crystal, symmetry, method, remark, effective mass of electrons [m_e], experiment
ZnSn₇O₈, Cm, PBE+D3(BJ), -, 0.28, -
ordered W₀.₅Mo₀.₅Te₂, Pmma, DFT-PBEsol, doubtful, 0.47, -
zincblende CdS, -, DFT (LDA), -, 0.10, CdS (P63mc): electron mass 0.2 m_e (at Γ)
Al₃SrLiP₄, P4̄3m, DFT-PBEsol, -, 0.21, -